Computed values

Within r2SCAN, the (1 0 0) face of Cs2PdH4 (P4_2/mnm) (slab thickness = 6.1 Å) is found to have a surface energy of 0.2 J/m².
The (11-20) face of MgCrF6 (P312) (slab thickness = 12.0 Å) was studied in PET-OMat-S (machine-learned potential), where its surface energy equals 0.8 J/m².
Within MS1, the (1 0 1) face of manganese aluminum (MnAl) (I4_1/amd) (slab thickness = 13.2 Å) (remark: doubtful: it includes the strain energy of another functional's geometry) is found to have a surface energy of 2.2 J/m².
The (010) surface of TiPdSi (Pnma) (7.5 Å film) was studied in PBEsol, where its surface energy equals 2.5 J/m².
Within EAM (force field), the (0 1 0) face of Au6CuAl2 (Fmmm) (slab thickness = 11.2 Å) is found to have a surface energy of 1.2 J/m².
The (110) surface of monoclinic HfO2 (P21/c) (7.2 Å film) was studied in SevenNet-l3i5 (machine-learned potential), where its surface energy equals 1.3 J/m².
The (1 0 0) face of ZrAg2 (I4/mmm) (slab thickness = 5.3 Å) was studied in r2SCAN, where its surface energy equals 1.6 J/m².
The (100) surface of NbCu2 (I4/mmm) (4.1 Å film) was studied in vdW-DF3-opt2 (remark: doubtful: it includes the strain energy of another functional's geometry), where its surface energy equals 2.3 J/m².
The (1 0 1) face of Sc5AuCu4 (P4/mmm) (slab thickness = 12.7 Å) was studied in r2SCAN, where its surface energy equals 1.6 J/m².
Within HSE03, the (1 0 0) face of PtAgCu2 (I4/mmm) (slab thickness = 6.0 Å) (remark: doubtful: it includes the strain energy of another functional's geometry) is found to have a surface energy of 1.3 J/m².
The (0 0 1) face of Pd8InSn2 (Immm) (slab thickness = 6.1 Å) was studied in PET-OMat-S (machine-learned potential), where its surface energy equals 1.2 J/m².
The (1 0 0) face of Sr2CdO3 (Immm) (slab thickness = 10.6 Å) was studied in MACE-MPA-0 (machine-learned potential), where its surface energy equals 1.1 J/m².
The (11-20) face of AlNbC2 (R-3m) (slab thickness = 6.2 Å) was studied in r2SCAN, where its surface energy equals 2.7 J/m².
Within HSE06, the (1 0 0) face of Sr2HfS4 (Pbam) (slab thickness = 18.2 Å) is found to have a surface energy of 0.8 J/m².
Within HSE06, the (0 0 1) face of CsZnBr3 (C2/m) (slab thickness = 11.6 Å) is found to have a surface energy of 0.0 J/m².
Within PBEsol, the (1 1 0) face of MnNiN2 (I-42d) (slab thickness = 7.5 Å) is found to have a surface energy of 1.5 J/m².